PBE predicts that scandium orthophosphate in I-4 (remark: doubtful) has an effective mass of electrons of 6.09 m₀.
PBEsol gives sodium orthoantimonate in P-43n (ε_biax = -2% in the (111) plane) an effective mass of electrons of 0.40 m₀.
LDA+SOC predicts that Au₃RbSe₂ in P-3m1 has an effective mass of electrons of 0.30 m₀.
PBEsol+D3 gives SnGeSi2O8 in Cmm2 (-0.8% biaxial strain in the (100) plane) an effective mass of electrons of 0.32 m₀.
LDA gives ordered In₀.₈Ga₀.₂P in Cm (ε_biax = +1.5% in the (010) plane) an effective mass of electrons of 0.05 m₀.
PBEsol predicts that ordered In₀.₅Ga₀.₂₅Al₀.₂₅N in P3m1 (ε_biax = +1% in the (0001) plane) has an effective mass of electrons of 0.09 m₀.
r²SCAN predicts that TaCu₃As₂I₂ in Cmm2 (ε_biax = +1.5% in the (010) plane) has an effective mass of electrons of 1.20 m₀.
PBE predicts that Al₂YLaO₆ in R32 (+2% biaxial strain parallel to (0001), zero out-of-plane strain) has an effective mass of electrons of 1.50 m₀.